First-principles data

r2SCAN+rVV10 gives TcAg2Br4F2 (P-1, #2) an electron DOS effective mass of 6.4 m_e, a N_C (300 K) of 4.1e+20 per cm³, an energy separation to the next conduction band of the same spin of 0.66 eV, an effective mass of holes of 2.1 m_e, a m_h* (DOS) of 2.8 m_e and an effective valence band density of states (300 K) of 1.1e+20 per cm³.